DFT results

[r²SCAN] beta-C2CdO4: static permittivity = 7
[r2SCAN+U and HSE06] lanthanum cobalt iridium oxide (LaCoIrO6) (#149): static permittivity = 20
[r2SCAN+U and HSE06] magnesium vanadium oxide (MgVO2) (#227): static permittivity = 9
[r²SCAN] ZnO (P3m1): static permittivity = 9 [expt.: ZnO (P63mc): static permittivity 9.26]
[r2SCAN and HSE06] zinc manganese aluminum selenide (ZnMnAl4Se8) (#5): static permittivity = 8
[r2SCAN and r2SCAN+rVV10] BaLaAgTe3 (P21/m): static permittivity = 14
[r²SCAN] Ca2TeO5 (C2/c): static permittivity = 11
[r²SCAN] BaN8Si6 (#44): static permittivity = 11
[r²SCAN] strontium niobium nitride (Sr2NbN3) (#36): static permittivity = 11
[r²SCAN] Ga3SiCN3 (Pm): static permittivity = 10
[r2SCAN and r2SCAN+rVV10] ordered Sn0.25Ge0.75Se (#6): static permittivity = 23
[r²SCAN] FGe4Na5O16Pr4 (#82): static permittivity = 13
[r²SCAN] monoclinic double perovskite HoO6SbSr2: static permittivity = 17 [expt.: HoO6SbSr2 (tetragonal): static permittivity 11.1 (at 1 MHz)]
[r2SCAN and HSE06] Al2CuF2O7Si2 (#62): static permittivity = 6
[r²SCAN] BaIn2F8 (C2/m): static permittivity = 9
[r²SCAN] ordered Sc0.5Al0.5N (#26): static permittivity = 12